[HSE06 on r2SCAN geometries] bulk AlN (P63mc) in which selenium occupies 2.78% of the nitrogen positions (impurity density 1.3×10²¹ cm⁻³), periodic array of neutral dopants, undoped r2SCAN lattice, site symmetry m, no SOC (remark: not checked against measurements): computed mean energy of the majority-spin Se p level in the gap (above the valence band edge) = 0.09 eV, computed bottom of the majority-spin Se p level in the gap (above the valence band edge) = 0.01 eV, computed top of the majority-spin Se p level in the gap (above the valence band edge) = 0.19 eV, filling of the majority-spin Se p level in the gap = 100 %, share on Se of the majority-spin Se p level in the gap = 27 %